Simulation summary

Task: estimate the PBE+D3(BJ) result for ReMo$_{2}$TiS$_{8}$ (Pmm2) (+1% (010) biaxial strain).
Answer: average DOS within approximately ±0.4 eV of the Fermi level 0.439 states/eV per atom, energy difference ΔE with respect to the unstrained lattice 2.368 meV per atom and average of the two in-plane principal stresses (tension taken as positive) 2.289 GPa

Task: estimate the PBEsol result for spinel cobalt(II,III) sulfide (+1% (001) biaxial strain).
Answer: average DOS within approximately ±0.4 eV of the Fermi level 0.622 states/eV per atom, energy difference ΔE with respect to the unstrained lattice 1.659 meV per atom and average of the two in-plane principal stresses (tension taken as positive) 2.081 GPa